neutral complex [VO(HO2)(O2)(H2O)] in water, roughly pentagonal pyramidal, singlet, ligand bound by 3 O and 1 OH, protonated at coordinated O; ligand, in any protonation state: peroxide; B3LYP-D4/C-PCM with no outer waters; O–H bond length of the H with the most positive partial charge: 0.983 Å; zero point energy EZP: 139.4 kJ mol⁻¹; V coordination number: 6
aqueous [MoF4(H2O)2]⁻, octahedral, quartet; B3LYP-D4/C-PCM with no outer waters; O–H bond length of the H with the most positive partial charge: 0.972 Å; zero point energy EZP: 146.6 kJ mol⁻¹; Mo coordination number: 6
neutral complex [Pb(C3H2O4)(H2O)3] in water, distorted seesaw, singlet, ligand bound by 1 carboxyl O; ligand, in any protonation state: malonate; B3LYP-D4/C-PCM with no outer waters; O–H bond length of the H with the most positive partial charge: 0.971 Å; zero point energy EZP: 335.2 kJ mol⁻¹; Pb coordination number: 4
[Pb(C3H4N2)(OH)(H2O)2]+ in water, distorted seesaw, singlet, ligand bound by 1 ring N, protonated at ring N; ligand, in any protonation state: pyrazole; B3LYP-D4/C-PCM with no outer waters; O–H bond length of the H with the most positive partial charge: 0.971 Å; zero point energy EZP: 344.2 kJ mol⁻¹; Pb coordination number: 4
[Ru(C4H3O4)(OH)(H2O)4]+ in water, octahedral, doublet, ligand bound by 1 carboxyl O, protonated at carboxyl O; ligand, in any protonation state: maleate; B3LYP-D4/C-PCM with no outer waters; O–H bond length of the H with the most positive partial charge: 0.973 Å; zero point energy EZP: 494.9 kJ mol⁻¹; Ru coordination number: 6
[Ni(C6H12NO4)(H2O)2]+ in water, octahedral, triplet, ligand bound by 2 alcohol OH, 1 amine N and 1 carboxyl O, protonated at coordinated alcohol O ×2; ligand, in any protonation state: bicinate; B3LYP-D4/C-PCM with no outer waters; O–H bond length of the H with the most positive partial charge: 0.971 Å; zero point energy EZP: 640.5 kJ mol⁻¹; Ni coordination number: 6
[Ca(H2O)9]²⁺ complex in water, tricapped trigonal prismatic, singlet; B3LYP-D4/C-PCM with no outer waters; O–H bond length of the H with the most positive partial charge: 0.970 Å; zero point energy EZP: 558.8 kJ mol⁻¹; Ca coordination number: 9
aqueous species CeF4(H2O)2⁻, distorted octahedral, S = 1/2; B3LYP-D4/C-PCM with no outer waters; O–H bond length of the H with the most positive partial charge: 0.970 Å; zero point energy EZP: 134.6 kJ mol⁻¹; Ce coordination number: 6
aqueous C10H18N2O8²⁺, singlet, protonated at amine N ×2 and carboxyl O ×4; ligand, in any protonation state: ethylenediaminetetraacetate; B3LYP-D4/C-PCM with no outer waters; O–H bond length of the H with the most positive partial charge: 0.978 Å; zero point energy EZP: 819.3 kJ mol⁻¹
aqueous [Zr(C2F3O2)(OH)3(H2O)2], distorted octahedral, singlet, ligand bound by 1 carboxyl O; ligand, in any protonation state: trifluoroacetate; B3LYP-D4/C-PCM with no outer waters; O–H bond length of the H with the most positive partial charge: 0.971 Å; zero point energy EZP: 295.4 kJ mol⁻¹; Zr coordination number: 6
aqueous C8H6O4, singlet, protonated at carboxyl O ×2; ligand, in any protonation state: phthalate; B3LYP-D4/C-PCM with no outer waters; O–H bond length of the H with the most positive partial charge: 0.976 Å; zero point energy EZP: 340.0 kJ mol⁻¹
aqueous [Ni(C3H6NO3)(H2O)4]⁺, octahedral, triplet, ligand bound by 1 amine N and 1 carboxyl O, protonated at alcohol O; ligand, in any protonation state: L-serinate; B3LYP-D4/C-PCM with no outer waters; O–H bond length of the H with the most positive partial charge: 0.971 Å; zero point energy EZP: 533.9 kJ mol⁻¹; Ni coordination number: 6
[Co(CH3O3S)(H2O)5]+ in water, octahedral, quartet, ligand bound by 1 sulfuryl O; ligand, in any protonation state: methanesulfonate; B3LYP-D4/C-PCM with no outer waters; O–H bond length of the H with the most positive partial charge: 0.971 Å; zero point energy EZP: 460.6 kJ mol⁻¹; Co coordination number: 6
aqueous [NbOF3(H2O)2], distorted octahedral, singlet; B3LYP-D4/C-PCM with no outer waters; O–H bond length of the H with the most positive partial charge: 0.973 Å; zero point energy EZP: 149.4 kJ mol⁻¹; Nb coordination number: 6
neutral complex [ReO2Cl2(OH)(H2O)] in water, distorted coordination octahedron, total spin 0; B3LYP-D4/C-PCM with no outer waters; O–H bond length of the H with the most positive partial charge: 0.974 Å; zero point energy EZP: 124.2 kJ mol⁻¹; Re coordination number: 6
aqueous species FeF2(OH)(H2O)⁻, distorted tetrahedral, quintet; B3LYP-D4/C-PCM with no outer waters; O–H bond length of the H with the most positive partial charge: 0.971 Å; zero point energy EZP: 100.6 kJ mol⁻¹; Fe coordination number: 4